HISS run on N on O's site with added H near the interface of amorphous SiO2 on amorphous InGaZnO4, 1.1 Å into the amorphous InGaZnO4 from interface 2 (remark: one site in one model; includes a wider rearrangement of the stack; not checked against measurements) finished: binding energy (positive if bound) relative to a free H atom (charge +1 before and after) = 3.94 eV
HSE06 run on Sn on Ga's site with added H near the interface of amorphous Al2O3 on β-Ga2O3(-201), 0.5 Å into β-Ga2O3 from interface 1 (remark: one site in one model; not checked against measurements) finished: binding energy (positive if bound) relative to a free H atom (charge +1 before and after) = 1.16 eV, binding energy (positive if bound) relative to a free H atom (Fermi level at the VBM of β-Ga2O3) = 5.40 eV, binding energy (positive if bound) relative to a free H atom (Fermi level at mid-gap of β-Ga2O3) = 3.30 eV
r2SCAN run on an N vacancy with added H near the interface of Al2SiO5 on GaN(0001), 0.8 Å into the GaN from interface 2, the N face, (000-1), of GaN against Al2SiO5 (remark: one site in one model; includes a wider rearrangement of the stack; not checked against measurements) finished: binding energy (positive if bound) relative to a free H atom (charge +1 before and after) = 1.45 eV
HSE06 run on C on N's site with added H near the interface of Al2O3 on GaN(0001), d = 6.1 Å into GaN, interface 2: N-polar GaN(000-1)/Al2O3 (remark: one site in one model; the passivant doesn't stay bonded at the defect; not checked against measurements) finished: binding energy (positive if bound) relative to a free H atom (charge +1 before and after) = 2.90 eV
r2SCAN run on N_O-H complex near the a-Al2O3/a-InGaZnO4 interface, 2.7 Å into the a-InGaZnO4 from interface 2 (remark: one site in one model; the defect moves or rebonds away from this site; an unsure charge correction; the passivant doesn't stay bonded at the defect; includes a wider rearrangement of the stack; its depth differs with its charge; not checked against measurements) finished: binding energy (positive if bound) relative to a free H atom (Fermi level at mid-gap of amorphous InGaZnO4) = 3.21 eV
HSE06 run on •N≡Ga3 dangling bond with an added H, near the interface of Si3N4 on polar-face GaN, d = 1.1 Å into GaN, interface 2: N-polar GaN(000-1)/Si3N4 (remark: one site in one model; a lower structure may be missing; not checked against measurements) finished: binding energy (positive if bound) relative to a free H atom (charge 0 before and after) = 4.90 eV, binding energy (positive if bound) relative to a free H atom (Fermi level at the VBM of GaN) = 4.90 eV, binding energy (positive if bound) relative to a free H atom (Fermi level at mid-gap of GaN) = 4.67 eV, binding energy (positive if bound) relative to a free H atom (Fermi level at the CBM of GaN) = 3.06 eV
HISS run on nitrogen dangling bond with two Si neighbours and one Ga neighbour plus an added H atom, near the interface of Si3N4 grown on the polar faces of Al0.25Ga0.75N, interface 1, a-Si3N4 on the metal face of Al0.25Ga0.75N(0001), 1.4 Å into the Si3N4 (remark: one site in one model; a lower structure may be missing; not checked against measurements) finished: binding energy (positive if bound) relative to a free H atom (Fermi level at mid-gap of Al0.25Ga0.75N) = 3.75 eV, binding energy (positive if bound) relative to a free H atom (Fermi level at the CBM of Al0.25Ga0.75N) = 1.45 eV
HISS run on W_Zn-H complex near the a-Al2O3/a-InGaZn4O7 interface, 0.0 Å into the a-Al2O3 from interface 1 (remark: one site in one model; includes a wider rearrangement of the stack; not checked against measurements) finished: binding energy (positive if bound) relative to a free H atom (charge +2 before and after) = 2.07 eV, binding energy (positive if bound) relative to a free H atom (Fermi level at the CBM of amorphous InGaZn4O7) = 2.07 eV
r2SCAN run on P_Si + H near the 4H-SiC/SiO2 interface (polar faces), 5.8 Å inside 4H-SiC from interface 1, SiO2/4H-SiC on the (0001) Si face (remark: one site in one model; not checked against measurements) finished: binding energy (positive if bound) relative to a free H atom (charge +1 before and after) = -0.61 eV